First-principles data

We ran r2SCAN on P on In's site next to Sn on In's site in zinc-blende InP in F-43m (charge +1) (remark: such values missed their lab check, which had only other elements; one k-point can split like atoms by about 0.3 eV) and found that its initial-state P 2p binding-energy shift from the perfect crystal (mean over 2 atoms 4.0 Å from the defect's centre) is 0.53 eV, its initial-state In 3d binding-energy shift from the perfect crystal (mean over 2 atoms 4.7 Å from the defect's centre) is 0.16 eV, its initial-state In 3d binding-energy shift from the perfect crystal (one atom 5.2 Å from the defect's centre) is 0.16 eV, its initial-state P 2p binding-energy shift from the perfect crystal (one atom 5.3 Å from the defect's centre) is 0.12 eV, its initial-state P 2p binding-energy shift from the perfect crystal (one atom 5.5 Å from the defect's centre) is 0.48 eV and its initial-state P 2p binding-energy shift from the perfect crystal (mean over 2 atoms 5.8 Å from the defect's centre) is 0.12 eV.